Simulation summary

| crystal | system | theory | remark | result |
|---|---|---|---|---|
| 4H-SiC | F on the C site neighboring the N interstitial (F_C–N_i), 4H polytype, charge +1, spin 1/2, on the hexagonal site of C, about Cs symmetry, nucleus: C with 4 Si at 1.87 to 1.90 Å, 2.53 Å from the atom with the most spin | DFT-HSE06 | a lower, rearranged state exists | isotropic ¹³C hyperfine coupling a 32.4 MHz; axial ¹³C hyperfine coupling b (A∥ = a + 2b) 9.54 MHz; net spin on the atom (in its Voronoi cell) 0.085 electrons; net s spin on the atom (in its PAW sphere) 0.006 electrons; net p spin on the atom (in its PAW sphere) 0.050 electrons |
| diamond (C) | O-vacancy complex (OC–VC), charge -1, spin 3/2, about Cs symmetry, nucleus: C with 4 C at 1.53 to 1.55 Å, 2.34 Å from the atom with the most spin, mean of 2 alike | PBEsol on HSE06 geometries | the ground state is unsure | isotropic ¹³C hyperfine coupling a 13.2 MHz; axial ¹³C hyperfine coupling b (A∥ = a + 2b) 1.35 MHz; net spin on the atom (in its Voronoi cell) 0.036 electrons |